BeHg₃Se₂Te₂ in R3m
functional: r²SCAN
N(E) within ~0.2 eV of E_F: 0.036 states/eV per atom

magnesium hafnium boride (MgHf₂B₆) in P6/mmm
functional: HSE06
N(E) within ~0.2 eV of E_F: 0.138 states/eV per atom
Voigt–Reuss–Hill shear modulus: 218.2 GPa
Young's modulus (Voigt–Reuss–Hill average): 494.3 GPa
elastic stiffness coefficient c11: 565.4 GPa
elastic stiffness coefficient c12: 76.80 GPa
elastic stiffness coefficient c13: 75.09 GPa

Sn₂Si₃C₃ in Pm, +1% biaxial strain in the (100) plane, other dimensions held
functional: PBEsol
N(E) within ~0.2 eV of E_F: 0.194 states/eV per atom
energy relative to the unstrained structure: 2.268 meV per atom
mean in-plane stress σ_∥ (positive = tensile): 2.335 GPa

ScCu4In in F-43m
functional: HSE06
N(E) within ~0.2 eV of E_F: 0.070 states/eV per atom